Calculations on Ag2BaGeSe4 (space group I222, No. 23) with r2SCAN meta-GGA yield a density-of-states mass of the electrons of 0.455 mₑ, an electron mass in the lightest direction of 0.386 mₑ, an electron mass in the heaviest direction of 0.551 mₑ, an electrons' distance to the next band at their edge of 2.03 eV, a density-of-states mass of the holes of 0.40 mₑ and a hole mass in the lightest direction of 0.325 mₑ.